Calculated properties

MnNi9Ga2 (P4/mmm) by DFT-r2SCAN -> formation energy per atom -0.25 eV/atom
ordered Mg0.5Hg0.5Se (P1) by r2SCAN+rVV10 -> formation energy per atom -0.80 eV/atom
CuC10N2H6I4Cl2 (P-1) by r2SCAN+rVV10 -> formation energy per atom 0.02 eV/atom
ordered TiRhCuIn0.5Al0.5 (P-4m2) by DFT-r2SCAN -> formation energy per atom -0.55 eV/atom